IrGaGe [F-43m] by vdW-DF3-opt2 -> volume 17 Å³/atom
NaLi2WO3F3 [R3] by DFT-PBEsol -> volume 11 Å³/atom
CdSnSSe [P-6m2] by PET-MAD-S 1.6 (machine-learned potential) -> C44 12.10 GPa, Poisson's ratio (Hill) 0.363, longitudinal wave velocity of the polycrystalline aggregate 3.738 km s⁻¹, speed of sound (shear waves, polycrystal) 1.731 km s⁻¹, Debye temperature Θ_D from the average sound velocity 201.6 K
LiCdPTe4 [I-4] by BEEF-vdW -> effective mass of electrons 0.94 m₀